First-principles data

Task: estimate the hybrid DFT (HSE06) result for ordered Mg0.5Cd1.5Cu3Si [P3m1].
Answer: calculated bandgap 0.00 eV

Q: What does hybrid DFT (HSE06) give for the (001) RhLaGe2 surface [Cmcm] (4.3 Å thick layer)?
A: The calculated bandgap is 0.00 eV.

Q: What does B3PW91 give for Cr2AgScO8 [I-4m2]?
A: The calculated bandgap is 2.35 eV.

Task: estimate the DFT (PBEsol) result for Zr2Ti3C2N3 [C2/m].
Answer: calculated bandgap 0.00 eV

Task: estimate the PBEsol+DMFT result for the (100) Ni8PtCo2 surface [C2/m] (6.1 Å thick layer).
Answer: calculated bandgap 0.00 eV

Q: What does hybrid DFT (HSE06) give for the (100) surface of GaAl4PSb4 [Imm2] (8.5 Å film)?
A: The calculated bandgap is 1.46 eV.

Q: What does PBEsol+D3(BJ) give for the (001) Sn3HgSbAs surface [P21/m] (8.9 Å thick layer)?
A: The calculated bandgap is 0.00 eV.

Task: estimate the r2SCAN+rVV10 result for a (100)-oriented surface of MgC2 (magnesium dicarbide) [P42/mnm] (11.8 Å thick layer).
Answer: calculated bandgap 2.33 eV

Q: What does DFT (r2SCAN) give for the (010) surface of LiP [P21/c] (12.3 Å film)?
A: The calculated bandgap is 0.00 eV.

Task: estimate the hybrid DFT (HSE06) result for Sn2FeSr2BaO9 [P-3m1].
Answer: calculated bandgap 0.00 eV

Q: What does hybrid DFT (HSE06) give for the (10-10) ordered PbSnS1.5Se0.5 surface [R-3m] (4.8 Å thick layer)?
A: The calculated bandgap is 0.80 eV.

Task: estimate the PBEsol+DMFT result for the (100) Ti2Sr2As2OF2 surface [I4/mmm] (6.0 Å thick layer).
Answer: calculated bandgap 0.00 eV

Q: What does hybrid DFT (HSE06) give for Ca7MgC16 [Fmmm]?
A: The calculated bandgap is 3.24 eV.

Q: What does HSEsol give for the (010) surface of Cu2SiSeTe2 [Cmc21] (3.5 Å film)?
A: The calculated bandgap is 2.00 eV.

Q: What does hybrid DFT (HSE06) give for the (001) Mo6WTa5 surface [Immm] (20.3 Å thick layer)?
A: The calculated bandgap is 0.00 eV.

Task: estimate the DFT (PBEsol) result for a (101)-cut slab of RhNb (with a thickness of about 11 Å).
Answer: calculated bandgap 0.00 eV